DFT results

Within r2SCAN, rock-salt PbSe (Fm-3m) (-2.4% uniaxial strain along [111]) (remark: without LO-TO splitting) is found to have a maximum zone-center phonon frequency (no LO-TO splitting) of 46 cm⁻¹. As measured, unstrained PbSe (Fm-3m) has a zone-centre TO phonon of 5.4 meV, or 43.6 cm⁻¹ (far-infrared reflection). Au5Pt (Cmmm, No. 65) (-3.6% biaxial strain in the (100) plane) was studied in rMS-RPBEl, where its mean atomic volume equals 16.4 Å3/atom. Within HSEsol, Al3B2P3As2 (R3m, No. 160) (+0.75% biaxial strain in the (0001) plane) (remark: without LO-TO splitting) is found to have a maximum zone-center phonon frequency (no LO-TO splitting) of 765 cm⁻¹. Zn2RuLa3 (P4/mmm, No. 123) was studied in r2SCAN (remark: without LO-TO splitting), where its maximum zone-center phonon frequency (no LO-TO splitting) equals 129 cm⁻¹. Within r2SCAN, Al2ZnPtSr (I4mm, No. 107) is found to have a lowest optical phonon frequency at Γ (imaginary shown as negative) of 93.11 cm⁻¹. Zn2AgLu (Fm-3m, No. 225) was studied in r2SCAN, where its density of states within about 0.2 eV of the Fermi energy equals 0.331 states/eV per atom, its Fermi velocity averaged over the Fermi surface equals 7.365 10⁵ m/s, its directionally averaged bare plasma frequency equals 5.362 eV and its ρ0λ averaged over transport directions equals 13.52 10⁻¹⁶ Ω m². Within HSE06, SnGe8C (R3m, No. 160) is found to have a calculated band-gap energy of 0.00 eV. Within LDA, Li2GaO2F (P-3m1) (on the lattice of Li2AlO2F) is found to have a calculated direct band gap of 5.217 eV. Within rSCAN, CaAsH (P2_1/m, No. 11) is found to have a calculated direct band gap of 0.837 eV. CaGe2Ir2 (I4/mmm, No. 139) was studied in HISS, where its calculated band-gap energy equals 0.00 eV. Within PBEsol+D3, Mg3HgS4 (Cmmm) is found to have a mean atomic volume of 18.0 Å3/atom. Within HSE06, CsSnI3 (I4/mcm) is found to have a lowest optical phonon frequency at Γ (imaginary shown as negative) of -38.23 cm⁻¹. Within SCAN+rVV10, In2S (Cmcm) is found to have a density of states within about 0.2 eV of the Fermi energy of 0.199 states/eV per atom. Within MS1, In2MgGeN4 (I-42m, No. 121) (-1.5% biaxial strain in the (100) plane, other dimensions held) is found to have a strain-induced change in total energy of 7.414 meV per atom and an average in-plane stress (tensile positive) of -5.130 GPa. PoO2 (Fm-3m) (+2% biaxial strain in the (001) plane) was studied in HISS+SOC (remark: without LO-TO splitting), where its maximum zone-center phonon frequency (no LO-TO splitting) equals 491 cm⁻¹. Within SCAN+rVV10, InFrO2 (I-42d, No. 122) is found to have an enthalpy of formation of -1.70 eV/atom. Within r2SCAN, Ga7PSb6 (I-4m2, No. 119) (remark: without LO-TO splitting) is found to have a maximum zone-center phonon frequency (no LO-TO splitting) of 315 cm⁻¹. Within PBEsol, Al2GaSc2N5 (R3m, No. 160) is found to have a mean atomic volume of 9.7 Å3/atom. Within PBEsol+D3(BJ)-ATM, ZnRh2In (Fm-3m) is found to have a lowest optical phonon frequency at Γ (imaginary shown as negative) of 181.0 cm⁻¹. Within HSE06, GaIn5As2P4 (C2, No. 5) is found to have a calculated direct band gap of 1.150 eV and a hole effective mass (harmonic mean over directions) of 0.152 m0. WY6O12 (R-3, No. 148) (+2.4% uniaxial strain along [0001]) was studied in HSE06 (remark: without LO-TO splitting), where its maximum zone-center phonon frequency (no LO-TO splitting) equals 802 cm⁻¹. Within r²SCANh, SnHgK2Se4 (I-42m, No. 121) (-3% biaxial strain in the (001) plane) is found to have a calculated direct band gap of 2.468 eV, a strain-induced change in total energy of 9.151 meV per atom and an average in-plane stress (tensile positive) of -1.743 GPa. CdMgS2 (R3m, No. 160) (-0.75% biaxial strain in the (0001) plane) was studied in LDA, where its mean atomic volume equals 22.8 Å3/atom. InGeSb2 (R-3m) was studied in optB88-vdW, where its enthalpy of formation equals 0.08 eV/atom. Within optB88-vdW, ZnBeS2 (P-4m2, No. 115) (+3% uniaxial strain along [001], other dimensions held) is found to have a calculated band-gap energy of 3.05 eV. Within PBEsol, TiCdSeO6 (P312, No. 149) (remark: doubtful) is found to have a hole effective mass (harmonic mean over directions) of 2.008 m0. Within PBEsol, Al5As3Sb2 (R3m, No. 160) (remark: without LO-TO splitting) is found to have a maximum zone-center phonon frequency (no LO-TO splitting) of 371 cm⁻¹. Within r2SCAN, Mg2SeTe (I-42d) (+2.4% biaxial strain in the (001) plane, other dimensions held) is found to have a strain-induced change in total energy of 9.426 meV per atom and an average in-plane stress (tensile positive) of 2.013 GPa. Within GAM, Mg4Ca2Te5S (C2/m, No. 12) (remark: doubtful) is found to have an average electron effective mass of 0.34 m0. Ga6InP7 (R3m, No. 160) (at 6 GPa) was studied in r2SCAN (remark: without LO-TO splitting), where its maximum zone-center phonon frequency (no LO-TO splitting) equals 422 cm⁻¹. Within PET-OMat-S (machine-learned potential), Ga3AgSc2 (Pmm2, No. 25) is found to have an enthalpy of formation of -0.51 eV/atom. HfO2 (Pca2_1, No. 29) was studied in r²SCAN+D3(BJ)-ATM, where its calculated band-gap energy equals 4.94 eV. When HfO2 (phase not stated) is measured, the band gap is 5.8 eV (approximate).